Computed values

## KTi2F7 [P2/m]
r²SCAN+U results
46 component of the elastic stiffness tensor in Voigt notation: -0.3 GPa

## intermetallic Y₉Mg₅Ni₄ [P4/mmm, No. 123]
r2SCAN results
remark: metallic, and in good metals electrons carry most of the heat
bulk-to-shear modulus ratio: 2.33
longitudinal wave speed cL: 4.39 km s⁻¹
transverse speed of sound: 2.29 km s⁻¹
mean sound speed: 2.56 km s⁻¹
T_Debye: 264 K
minimum lattice thermal conductivity κ_min: 0.60 W m⁻¹ K⁻¹

## Sc2Rh5ZnB2 [P4/mbm]
r2SCAN results
Re(ε) at 633 nm: 4.3
imaginary part of the relative permittivity at 633 nm: 19

## intermetallic Sr₈Y [I4/mmm, No. 139]
r2SCAN results
magnetic polarization J: 0.014 T
spin polarisation P(EF): 17 %

## intermetallic LaMg₂Al [Cmcm, No. 63]
r2SCAN results
unscreened Drude plasma frequency ħω_p: 2.29 eV
lowest principal unscreened plasma frequency: 2.18 eV
lowest plasmon frequency: 11.59 eV
−Re(ε)/Im(ε) at a wavelength of 633 nm: 0.34
solar absorptance at zero transmittance: 37 %
visible light transmittance of a 10 nm film: 19 %

## RhZn₂Ge₂ (rhodium zinc germanide) [C2/m, No. 12]
r2SCAN results
ε″ (interband, 3 eV): 19
ε″ (interband, 5 eV): 9.4

## SnTa₃S₆ (tin tantalum sulfide) [P6₃/mcm, No. 193]
r2SCAN results
mean Bader atomic volume of tin: 24.8 Å³
mean Bader atomic volume of tantalum: 13.1 Å³
mean Bader atomic volume of sulfur: 24.3 Å³

## Pt2ZrO6 [P-31m]
r2SCAN results
O quadrupolar coupling magnitude: 8.48 MHz
position of the highest-frequency peak in the oxygen NQR spectrum: 2.50 MHz